Simulation summary

- gallium nitride (GaN), Sn_Ga–Mn_Ga pair, charge +1, spin 2, about C1 symmetry, nucleus: Ga with 4 N at 1.94 to 1.96 Å, 3.16 Å from the atom with the most spin: r2SCAN on HSE06 geometries (remark: the isotropic part lacks core polarization; in a test radical the isotropic part was over 25% off the all-electron value) ⁶⁹Ga isotropic hyperfine coupling 20.0 MHz, axial hyperfine coupling constant b of ⁶⁹Ga (with A∥ = a + 2b) 1.28 MHz
- beta-gallium oxide, C_O center, charge -1, spin 1/2, on the O site with 3 Ga at a mean 1.87 Å, about Cs symmetry, nucleus: Ga with 1 C at 1.87 Å and 3 O at 1.87 to 1.91 Å, 1.87 Å from the atom with the most spin, mean of 2 alike: DD-PBE0 on HSE06 geometries (remark: the isotropic part lacks core polarization) ⁶⁹Ga isotropic hyperfine coupling -188 MHz, axial hyperfine coupling constant b of ⁶⁹Ga (with A∥ = a + 2b) 7.15 MHz
- zinc-blende GaAs [F-43m], interstitial Ir, charge +2, spin 1/2, about Cs symmetry, nucleus: Ga with 4 As at 2.44 to 2.47 Å, 4.1 Å from the atom with the most spin, mean of 2 alike: PBEsol on HSE06 geometries (remark: the isotropic part lacks core polarization) ⁶⁹Ga isotropic hyperfine coupling 97.9 MHz, axial hyperfine coupling constant b of ⁶⁹Ga (with A∥ = a + 2b) 6.25 MHz